First-principles data

Formula, Space group, Case, Functional, "Bond distance r_Rh–Si (bond with the largest elongation, ε_tensile = 5.4%) [Å]", "Bond distance r_Rh–Si (bond with the largest elongation, ε_tensile = 6.2%) [Å]", "Bond distance r_Rh–Si (bond with the largest elongation, ε_tensile = 7.5%) [Å]"
rhodium silicide (RhSi), "P2₁3, #198", "B20 structure, uniaxial tension along [100]", r2SCAN, 2.733, 2.796, 2.896